Calculated properties

We ran DFT-r2SCAN on interstitial H in TiSi in Pnma (under 1 bar of H2, if no compound forms) (remark: not checked against measurements) and found that its log₁₀ solubility of H (H/host atomic ratio) at 100 °C is -6.6, its log₁₀ solubility of H (H/host atomic ratio) at 400 °C is -5.3 and its log₁₀ solubility of H (H/host atomic ratio) at 800 °C is -4.7. When the (10-10) 180° domain wall in wurtzite Al₀.₆₆₇Zn₀.₁₆₇Ti₀.₁₆₇N (zigzag inversion domain wall IDB*, one random distribution of the alloying elements, 216 sites in the model) is calculated with HSE06 on r²SCAN+rVV10 geometries (remark: not checked against measurements), the domain wall formation energy per unit area is 192 mJ/m² and the mean barrier for sideways motion of the flat domain wall by one step is 383 mJ/m². We ran r²SCAN+rVV10 on Ta(NMe2)5 adsorbed on β-Si3N4(0001) with 6.0 OH and 6.0 NH per nm² (molecular adsorption, coverage 0.67 nm⁻²) (remark: the surface is metastable, as it has a lower form; at best metastable, as a reacted form is lower in r2SCAN+rVV10) and found that its Bader charge on the adsorbate (net, positive for electron loss) is 0.13 e and its vacuum level shift upon adsorption is -1.14 eV. We ran transition-state theory on HSE06-D3(BJ)//r²SCAN+rVV10 on (1,3-cyclohexadiene)(p-cymene)ruthenium adsorbed on a-Al₂O₃ slab with 7.2 surface OH per nm² (cell footprint 1.11 nm², gas pressure set to 10 Pa) (remark: not checked against measurements; includes a surface proton's move; one patch of a glass that a learned potential made; the slab has a lower form) and found that its lg θeq for molecular adsorption at 250 °C, with no reactions considered is -1.9. We ran RPBE-D3//r²SCAN+rVV10 on FNO adsorbed on α-cristobalite SiO2(101) with 4.9 single silanols per nm² (coverage 0.61 per nm², intact) (remark: the same calculation in r2SCAN+rVV10 missed its lab check) and found that its ΔE_ads (negative means binding) is -0.35 eV. We ran r²SCAN on HSE06 geometries on a nitrogen vacancy defect (VN) in disilicon dinitride oxide in #36 (charge -2, spin 1/2, about C1 symmetry, nucleus: Si with 1 O at 1.69 Å, 2 N at 1.77 to 1.80 Å and 1 Si at 2.37 Å, 2.37 Å from the atom with the most spin) (remark: the isotropic part lacks core polarization) and found that its isotropic HFCC of ²⁹Si is -69.3 MHz and its ²⁹Si anisotropic HFCC A_aniso (A∥ = A_iso + 2A_aniso) is -14.0 MHz. We ran TASK on r²SCAN geometries on the inclusion of four cubically stacked layers on (0001) in BeO in P63mc (both faces together, repeated every 52 Å) (remark: not checked against measurements) and found that its theoretical band-gap shrinkage is 0.609 eV, its valence band edge shift with respect to the perfect crystal is 0.117 eV and its E_CBM − E_CBM(perfect crystal) is -0.491 eV. When vanadium at the zirconium position in PZT 50/50 in #160 is calculated with DD-RSH-CAM (remark: less sure for a partly filled d or f shell; this method missed its lab check), the (+/0) CTL above the VBM is 1.52 eV, the donor ionization energy (+/0) is 2.87 eV, the acceptor ionization energy (0/−) is 2.09 eV and the (0/−) CTL below the CBM is 2.30 eV. We ran scalar-relativistic r²SCAN on an isolated Ge⁰–Ba⁰ atom pair (lowest-lying state found, unrestricted orbitals) and found that its number of spin-up minus spin-down electrons with the atoms 2.4 Å apart is 2 and its number of spin-up minus spin-down electrons with the atoms 2.6 Å apart is 2. We ran DFT-PBEsol on the step along [011] on the Al-ended (100) surface of RuAl in Pm-3m (unreconstructed, one layer high, from the vicinal (6 -1 1) surface with terraces 12.6 Å wide, second lowest-energy edge termination in PBEsol at midway chemical potentials, whose least coordinated atom is Al with 4 neighbours, with 1 more Al atom per period than the crystal and its terraces would have, for the Al atom with 11 neighbours within 3.09 Å) and found that its outward relaxation perpendicular to the vicinal surface relative to the bulk-terminated position is -0.11 Å and its average change from bulk in the lengths of bonds to neighboring atoms is -2.2 %. When an O atom (bonded to 1 In, 1 Ga and 1 Zn; 3.91 Å from the defect) (the lower in coupling of 2 such) at an O vacancy (charge +2; the missing O was bonded to 2 In and 1 Zn; nearest metals In at 2.2 Å, Zn at 2.5 Å, Ga at 2.9 Å, In at 3.4 Å and Zn at 3.5 Å) in amorphous InGaZnO4 (cooled at 3 K/ps) is calculated with HSE06 on r²SCAN geometries (remark: such values missed their lab check; a learned potential made the glass), the nuclear quadrupole coupling constant C_Q of ¹⁷O is 5.03 MHz. We ran PBEsol on HSE06 geometries on a carbon vacancy defect complexed with the hydrogen interstitial (v(C)–Hᵢ) in 4H-silicon carbide (4H polytype, charge 0, spin 1/2, on the quasi-cubic site of C, about Cs symmetry, nucleus: Si with 4 C at 1.88 to 1.90 Å, 3.14 Å from the atom with the most spin) and found that its spin-up minus spin-down electron count in the atom's Voronoi cell is 0.007 electrons. When the gas-phase dissociative electron attachment e⁻ + GeEt → Ge + C2H5⁻ is calculated with CCSD(T)//ωB97X-D3(BJ) (remark: not checked against measurements; an atom's spin-orbit lowering may be too small), the thermodynamic threshold (T = 0 K) is 2.64 eV. We ran r²SCAN+rVV10 on the reaction HfBr* + 3 F* → Hf vacancy + HfF3Br(g) at a top Hf atom (originally bonded to already come out onto the surface, 6.3 Å from its site, and has 6 F) on HfO₂(-111) (monoclinic, fluorinated surface, 18.3 F/nm²) (1.31 nm² cell of a rebuilt version of the surface) (remark: not checked against measurements; the surface has many rebuilt forms, and lower ones may exist; the surface is metastable, as it has a lower form) and found that its E_des of the etch product is 3.02 eV. We ran rev-vdW-DF2//r²SCAN+rVV10 on the reaction SbH3(g) → SbH2* + H* (dissociative adsorption) at neighbouring atoms of two dimers in one row (bare Si and bare Si) on unpassivated, adsorbate-free Si(001) surface, 2×1 (A = 2.36 nm² per surface cell) (remark: not checked against measurements) and found that its reactant adsorption energy (negative if bound) is -0.61 eV. When an O atom (bonded to 1 In, 1 Ga and 2 Zn; 2.67 Å from the defect) at an O vacancy (charge 0; the missing O was bonded to 1 Ga and 3 Zn; nearest metals Zn at 1.4 Å, Ga at 1.6 Å, Zn at 2.0 Å, Zn at 2.0 Å and Ga at 3.1 Å) in non-crystalline In–Ga–Zn oxide with [In]:[Ga]:[Zn] = 1:3:2 is calculated with HSE06 on r²SCAN geometries (remark: such values missed their lab check; a learned potential made the glass; the sign means little, as η is near 1), the nuclear quadrupole coupling constant C_Q of ¹⁷O is 3.31 MHz.